[PBEsol on HSE06 geometries] α-Al2O3 [R-3c, #167], oxygen divacancy (V_O–V_O), charge -1, spin 1/2, about Ci symmetry, nucleus: Al with 6 O at 1.84 to 1.98 Å, 5.52 Å from the atom with the most spin, mean of 2 alike: ²⁷Al nuclear quadrupole coupling constant (NQCC) = 2.44 MHz, net unpaired spin inside the atomic Voronoi polyhedron = 0.004 electrons